Crystal; Symmetry; Case; Functional; Result
Mn4ZnO8; C2/m; -; revPBE; largest spin moment on one atom 3.941 μB
Cd3S3O10; P21; on the lattice of Cd3Se3O10; DFT (PBE); calculated smallest direct gap 3.195 eV